First-principles data

formula & symmetry & system & functional & remark & result \\
\hline
RhSbSe & P2$_{1}$3 & at 10 GPa & PET-OMat-S (machine-learned potential) & - & lowest zone-center optical phonon frequency (negative if imaginary) 102.6 cm⁻¹ \\
BaSr2ZnSi2O8 & P-3m1 & - & PBEsol+U+SOC & doubtful & directionally averaged hole effective mass (harmonic mean) 2.886 m₀ \\